First-principles data

| Crystal | Symmetry | System | experimental value | Theory | Remark | Result |
|---|---|---|---|---|---|---|
| monoclinic ZrO2 | P21/c | In on Zr's site, charge -1, no free-carrier scattering, 1e20 defects/cm³, averaged over directions | - | HSE06 (partly with r2SCAN force constants) + T-matrix and Boltzmann transport | the same calculation in r2SCAN missed its lab check on dopants that give free carriers; the defect's scattering is probably a little low; the host's anharmonic force constants fit less well than usual | κ$_{L}$ (300 K, defect IFC perturbation only) 10.6 W/(m·K) |
| 4H-silicon carbide | P6$_{3}$mc, No. 186 | W interstitial, 4H polytype, neutral, 1e20 defects/cm³, averaged over directions | - | PBEsol (partly with r2SCAN force constants) + T-matrix and Boltzmann transport | the same calculation in r2SCAN missed its lab check; from a small supercell, whose images affect the defect strongly; the force constants are rough | LTC at 300 K with a 20 nm boundary MFP 19.1 W/(m·K); LTC at 300 K with a 100 nm boundary MFP 32.8 W/(m·K); LTC at 300 K with a 1000 nm boundary MFP 47.5 W/(m·K) |
| beta-gallium oxide | - | oxygen vacancies, fourfold O site, neutral, 1e20 defects/cm³, axes b < c < a | - | r2SCAN + T-matrix and Boltzmann transport | this method missed its lab check; a lower structure may have been missed; this charge state may not be the stable one | lattice thermal conductivity κ$_{lat}$ in the [100] direction at 300 K 11.7 W/(m·K); b-axis lattice thermal conductivity κ$_{lat}$ at 300 K 18.6 W/(m·K); phonon thermal conductivity normal to the (001) plane at 300 K 15.4 W/(m·K) |
| boron nitride | F$\bar{4}$3m, No. 216 | As on the B site, charge +2, no free-carrier scattering, 1e20 defects/cm³ | - | HSE06 (partly with r2SCAN force constants) + T-matrix and Boltzmann transport | the same calculation in r2SCAN missed its lab check on dopants that give free carriers; the defect's scattering is probably a little low; from a small supercell, whose images affect the defect strongly | κ$_{L}$ (300 K, defect IFC perturbation only) 700 W/(m·K) |
| c-boron phosphide | - | Cr interstitial, neutral, 1e20 defects/cm³ | - | r2SCAN + T-matrix and Boltzmann transport | this method missed its lab check | κ$_{L}$ (300 K, massless defect, IFC perturbation only) 238 W/(m·K) |
| α-alumina | - | Cu on the Al site, charge -2, Cu relaxed off the site, no free-carrier scattering, averaged over directions | - | HSE06 (partly with r2SCAN force constants) + T-matrix and Boltzmann transport | the same calculation in r2SCAN missed its lab check on dopants that give free carriers; the defect's scattering is probably a little low; may not be converged in the phonon mesh | κ$_{L}$ at 300 K with 1 × 10¹⁷ defects/cm³ 37.3 W/(m·K); lattice thermal conductivity κ$_{L}$ (300 K, 1e18 defects/cm³) 37.1 W/(m·K); lattice thermal conductivity (LTC) with 1 × 10^19 defects/cm^3 at T = 300 K 35.5 W/(m·K); κ$_{L}$ at 300 K with 1 × 10²⁰ defects/cm³ 27.2 W/(m·K); phonon heat conductivity for 1 × 10²¹ defects per cubic centimeter at 300 K 13.1 W/(m·K) |
| wurtzite aluminum nitride | - | Fe interstitial, charge +1, 3 unpaired electrons, no free-carrier scattering, 1e20 defects/cm³, averaged over directions | - | r2SCAN + T-matrix and Boltzmann transport | this method missed its lab check on dopants that give free carriers; the defect's scattering is probably a little low; leaves out scattering by the defect's spin or reorientation | LTC at 300 K with a 20 nm boundary MFP 26.6 W/(m·K); LTC at 300 K with a 100 nm boundary MFP 52.7 W/(m·K); LTC at 300 K with a 1000 nm boundary MFP 88.6 W/(m·K) |
| zinc-blende InP | F-43m | H on P's site, neutral, H relaxed off the site, like an interstitial beside a vacancy, 1e20 defects/cm³ | - | HSE06 (partly with r2SCAN force constants) + T-matrix and Boltzmann transport | the same calculation in r2SCAN missed its lab check | lattice thermal conductivity at 300 K with defect scattering from the mass difference only 63.6 W/(m·K); κ$_{L}$ (300 K, defect IFC perturbation only) 18.0 W/(m·K) |
| wurtzite gallium nitride | - | H interstitial, charge +1, no free-carrier scattering, 1e20 defects/cm³ | - | r2SCAN + T-matrix and Boltzmann transport | this method missed its lab check on dopants that give free carriers; the defect's scattering is probably a little low; rough, as an atom is too loosely held to be harmonic | κ$_{L}$ (⊥ c, 300 K) 109 W/(m·K); lattice thermal conductivity along the c axis at 300 K 84.9 W/(m·K) |
| monoclinic hafnium oxide | P2$_{1}$/c, No. 14 | oxygen vacancies, threefold O site, charge +2, no free-carrier scattering, averaged over directions | - | r2SCAN + T-matrix and Boltzmann transport | this method missed its lab check on dopants that give free carriers; the defect's scattering is probably a little low; the host's anharmonic force constants fit less well than usual; a lower structure may have been missed; this charge state may not be the stable one | κ$_{L}$ at 300 K with 1 × 10¹⁷ defects/cm³ 13.0 W/(m·K); lattice thermal conductivity κ$_{L}$ (300 K, 1e18 defects/cm³) 13.0 W/(m·K); lattice thermal conductivity (LTC) with 1 × 10^19 defects/cm^3 at T = 300 K 12.7 W/(m·K); κ$_{L}$ at 300 K with 1 × 10²⁰ defects/cm³ 10.7 W/(m·K); phonon heat conductivity for 1 × 10²¹ defects per cubic centimeter at 300 K 5.88 W/(m·K) |
| cubic diamond (carbon) | - | substitutional Gd atom, charge -1, no free-carrier scattering, 1e20 defects/cm³ | - | PBEsol (partly with r2SCAN force constants) + T-matrix and Boltzmann transport | the same calculation in r2SCAN missed its lab check on dopants that give free carriers; from a small supercell, whose images affect the defect strongly | lattice thermal conductivity at 300 K with defect scattering from the mass difference only 504 W/(m·K); κ$_{L}$ (300 K, defect IFC perturbation only) 484 W/(m·K) |
| wurtzite beryllium oxide | - | Mg on the Be site, neutral, 1e20 defects/cm³ | - | HSE06 (partly with r2SCAN force constants) + T-matrix and Boltzmann transport | the same calculation in r2SCAN missed its lab check | κ$_{L}$ (⊥ c, 300 K) 209 W/(m·K); lattice thermal conductivity along the c axis at 300 K 215 W/(m·K) |
| rutile tin dioxide | P4$_{2}$/mnm, No. 136 | - | thermal conductivity = 51.4 W/(m K) (tetragonal, single crystal, along c, 298 K, laser flash) | HSE06 (partly with r2SCAN force constants) + Boltzmann transport (3- and 4-phonon and isotope scattering) | not checked against measurements | κ$_{L}$ (⊥ c, 300 K) 40.9 W/(m·K); lattice thermal conductivity along the c axis at 300 K 61.3 W/(m·K) |
| bixbyite indium oxide | - | Fe interstitial, charge +3, 5 unpaired electrons, no free-carrier scattering, 1e20 defects/cm³ | - | PBEsol (partly with r2SCAN force constants) + T-matrix and Boltzmann transport | the same calculation in r2SCAN missed its lab check on dopants that give free carriers; the defect's scattering is probably a little low; leaves out scattering by the defect's spin or reorientation; rough, as an atom is too loosely held to be harmonic | κ$_{L}$ (300 K, massless defect, IFC perturbation only) 5.50 W/(m·K) |
| argutite (germanium dioxide) | - | Sn on the Ge site, neutral, 1e20 defects/cm³, averaged over directions | - | r2SCAN + T-matrix and Boltzmann transport | this method missed its lab check | lattice thermal conductivity at 300 K with defect scattering from the mass difference only 49.2 W/(m·K); κ$_{L}$ (300 K, defect IFC perturbation only) 49.9 W/(m·K) |
| wurtzite indium nitride | P6$_{3}$mc, No. 186 | nitrogen vacancies, charge +3, no free-carrier scattering, 1e20 defects/cm³, averaged over directions | - | r2SCAN + T-matrix and Boltzmann transport | this method missed its lab check on dopants that give free carriers; the defect's scattering is probably a little low; a lower structure may have been missed; this charge state may not be the stable one | LTC at 300 K with a 20 nm boundary MFP 8.35 W/(m·K); LTC at 300 K with a 100 nm boundary MFP 16.0 W/(m·K); LTC at 300 K with a 1000 nm boundary MFP 25.8 W/(m·K) |
| indium gallium zinc oxide | R3m, No. 160 | Nb on the In site, ordered model, charge +2, no free-carrier scattering, 1e20 defects/cm³, averaged over directions | - | PBEsol (partly with r2SCAN force constants) + T-matrix and Boltzmann transport | the same calculation in r2SCAN missed its lab check on dopants that give free carriers; the change in the bonds probably reaches beyond the atoms calculated; the real, disordered material conducts heat much less well | lattice thermal conductivity at 300 K with defect scattering from the mass difference only 23.0 W/(m·K) |
| zincblende aluminum phosphide | - | Sn on the P site, charge -1, no free-carrier scattering | - | PBEsol (partly with r2SCAN force constants) + T-matrix and Boltzmann transport | the same calculation in r2SCAN missed its lab check on dopants that give free carriers; the defect's scattering is probably a little low | κ$_{L}$ at 300 K with 1 × 10¹⁷ defects/cm³ 82.0 W/(m·K); lattice thermal conductivity κ$_{L}$ (300 K, 1e18 defects/cm³) 77.7 W/(m·K); lattice thermal conductivity (LTC) with 1 × 10^19 defects/cm^3 at T = 300 K 63.0 W/(m·K); κ$_{L}$ at 300 K with 1 × 10²⁰ defects/cm³ 36.2 W/(m·K); phonon heat conductivity for 1 × 10²¹ defects per cubic centimeter at 300 K 13.1 W/(m·K) |
| wurtzite ZnO | P63mc | Hf on Zn's site, charge +2, no free-carrier scattering, averaged over directions | - | r2SCAN + T-matrix and Boltzmann transport | this method missed its lab check on dopants that give free carriers; the defect's scattering is probably a little low; the change in the bonds probably reaches beyond the atoms calculated | κ$_{L}$ at 300 K with 1 × 10¹⁷ defects/cm³ 48.0 W/(m·K); lattice thermal conductivity κ$_{L}$ (300 K, 1e18 defects/cm³) 47.1 W/(m·K); lattice thermal conductivity (LTC) with 1 × 10^19 defects/cm^3 at T = 300 K 41.5 W/(m·K); κ$_{L}$ at 300 K with 1 × 10²⁰ defects/cm³ 24.9 W/(m·K); phonon heat conductivity for 1 × 10²¹ defects per cubic centimeter at 300 K 8.43 W/(m·K) |
| rocksalt magnesium oxide | - | Al interstitial, charge +3, no free-carrier scattering, 1e20 defects/cm³ | - | r2SCAN + T-matrix and Boltzmann transport | this method missed its lab check on dopants that give free carriers; the defect's scattering is probably a little low | LTC at 300 K with a 20 nm boundary MFP 13.4 W/(m·K); LTC at 300 K with a 100 nm boundary MFP 19.0 W/(m·K); LTC at 300 K with a 1000 nm boundary MFP 24.5 W/(m·K) |
| zincblende Ge$_{0.5}$Si$_{0.5}$ | - | silicon vacancies, ordered model, charge +2, no free-carrier scattering | - | r2SCAN + T-matrix and Boltzmann transport | this method missed its lab check on dopants that give free carriers; the change in the bonds probably reaches beyond the atoms calculated; the real, disordered material conducts heat much less well; a lower structure may have been missed; this charge state may not be the stable one; rough, as an atom is too loosely held to be harmonic; sensitive to a small gap between the defect's levels | κ$_{L}$ at 300 K with 1 × 10¹⁷ defects/cm³ 124 W/(m·K); lattice thermal conductivity κ$_{L}$ (300 K, 1e18 defects/cm³) 108 W/(m·K); lattice thermal conductivity (LTC) with 1 × 10^19 defects/cm^3 at T = 300 K 64.8 W/(m·K); κ$_{L}$ at 300 K with 1 × 10²⁰ defects/cm³ 23.5 W/(m·K) |
| aluminum antimonide | F$\bar{4}$3m, No. 216 | O on the Sb site, charge -1, O relaxed off the site, no free-carrier scattering, 1e20 defects/cm³ | - | HSE06 (partly with r2SCAN force constants) + T-matrix and Boltzmann transport | the same calculation in r2SCAN missed its lab check on dopants that give free carriers; the defect's scattering is probably a little low | LTC at 300 K with a 20 nm boundary MFP 3.53 W/(m·K); LTC at 300 K with a 100 nm boundary MFP 5.70 W/(m·K); LTC at 300 K with a 1000 nm boundary MFP 7.75 W/(m·K) |
| B3 aluminum arsenide | - | Ni interstitial, neutral, 1e20 defects/cm³ | - | PBEsol (partly with r2SCAN force constants) + T-matrix and Boltzmann transport | the same calculation in r2SCAN missed its lab check; rough, as an atom is too loosely held to be harmonic | LTC at 300 K with a 20 nm boundary MFP 5.95 W/(m·K); LTC at 300 K with a 100 nm boundary MFP 11.4 W/(m·K); LTC at 300 K with a 1000 nm boundary MFP 19.1 W/(m·K) |
| diamond cubic silicon | - | substitutional Cu atom, charge -1, no free-carrier scattering | - | r2SCAN + T-matrix and Boltzmann transport | this method missed its lab check on dopants that give free carriers; rough, as its electronic state depends on the k-points; sensitive to a small gap between the defect's levels | κ$_{L}$ at 300 K with 1 × 10¹⁷ defects/cm³ 164 W/(m·K); lattice thermal conductivity κ$_{L}$ (300 K, 1e18 defects/cm³) 154 W/(m·K); lattice thermal conductivity (LTC) with 1 × 10^19 defects/cm^3 at T = 300 K 117 W/(m·K); κ$_{L}$ at 300 K with 1 × 10²⁰ defects/cm³ 53.6 W/(m·K) |